* MoSe2, sheet, +2.4% uniaxial strain in its plane, at right angles to a shortest lattice vector, other dimensions held: DFT-PBEsol electron effective mass m* 0.50 m0
* marcasite-type RuSb2 (Pnnm), -1.5% biaxial strain in the (100) plane: DFT-PBEsol lowest zone-center optical phonon frequency (negative if imaginary) 86.53 1/cm
* Al₅CuMoW (P4/mmm), biaxially strained by -1.6% in the (001) plane: SevenNet-0 (machine-learned potential) mean atomic volume 14.6 Å3/atom
* InGaSeTe, sheet, -1.2% biaxial strain in its plane: DFT-PBEsol (remark: doubtful) ionization energy 4.72 eV
* Pb₂Cu₃Ag₃ (Pmm2): PET-OMat-S (machine-learned potential) G_Hill 11.06 GPa, polycrystalline Young's modulus (Hill) 31.16 GPa, Hill-averaged Poisson ratio 0.408, polycrystalline longitudinal sound velocity 2.641 km/s, polycrystalline transverse sound velocity 1.039 km/s, θD from the mean sound velocity 131.8 K
* SiO₂ (P6₅22), +1.5% uniaxial deformation along [0001]: DFT-PBEsol strain energy 1.038 meV atom⁻¹, applied uniaxial stress (σ > 0 for tension) 1.330 GPa
* Al₂PAs (P3m1), -1% uniaxial deformation along [0001]: PET-MAD-S 1.6 (machine-learned potential) strain energy 0.968 meV atom⁻¹, applied uniaxial stress (σ > 0 for tension) -1.471 GPa
* Al3Ga2P5 (R3m): PET-OMat-S (machine-learned potential) mean atomic volume 20.9 Å3/atom
* Ti₂SrBaO₆ (Amm2), +3% uniaxial deformation along [010]: DFT-PBE mean atomic volume 13.0 Å3/atom
* VCuLa₂O₆ (P4/mmm): DFT-PBEsol magnetization M 0.08 μ_B/atom
* TaScSr₂O₆ (Amm2): DFT-PBEsol largest Ta–ligand distance in the first coordination shell 2.044 Å
* InZn₂Hg (F4̄3m): DFT (LDA) (remark: without LO-TO splitting) highest phonon wavenumber at q = 0 (without LO–TO splitting) 102 1/cm
* rock-salt CsCl, at 2 GPa: HSE06@PBE calculated energy gap 6.38 eV [experiment: CsCl (Pm-3m) at ambient pressure: band gap 8.2 eV]
* half-Heusler NiHfSi, +0.75% uniaxial deformation along [001]: DFT-HSE06 calculated Eg^dir 1.559 eV
* half-Heusler ScNiBi (F-43m): GW (G₀W₀@PBE) calculated energy gap 0.50 eV
* CdHgAsCl (P3m1): DFT (LDA) mean density of states in a window of roughly ±0.2 eV centred on EF 0.154 states/eV per atom, average vF 3.846 10⁵ m/s
* Al₂YLuO₆ (Pmma), Pmma-ordered, unlike-pair fraction 67%: DFT-PBE ρ 6.744 g/cc, average nearest-neighbor distance 1.960 Å, lattice parameter a 7.477 Å, cell length b 5.219 Å, c-axis lattice parameter 5.223 Å
* SnNbSr₂O₆ (P4/mmm): MACE-MPA-0 (machine-learned potential) bulk modulus 130 GPa
* FeSb2 (I4/mcm): DFT-r2SCAN (remark: not the ground state; doubtful: it includes the strain energy of another functional's geometry) heat of formation 0.30 eV/atom [experiment: FeSb2 (Pnnm): formation enthalpy -15.1 kJ/mol, or -0.0522 eV/atom (298 K)]
* Pt2CoNi (I-4m2), on the lattice of Fe2CoNi: DFT-PBEsol (remark: doubtful) magnetization M 0.52 μ_B/atom
* monoclinic ZrO2 (P21/c), +2% biaxial strain in the (001) plane: DFT-PBE electron effective mass m* 1.49 m0
* Ru₂WTi (P4/mmm): DFT-PBEsol elastic modulus C13 215.5 GPa, elastic modulus C33 398.5 GPa, elastic modulus C44 121.8 GPa
* MnLi₂RbO₃ (Pmmn): PBE+U lattice parameter a 5.656 Å, cell length b 5.820 Å, c-axis lattice parameter 7.501 Å
* Zn₂MgO₃ (Cmc2₁), [010]–[100] shear strain: +1.5%: DFT (LDA) hole conductivity effective mass (directional harmonic mean) 0.881 m0, strain energy 0.330 meV atom⁻¹, τ 0.617 GPa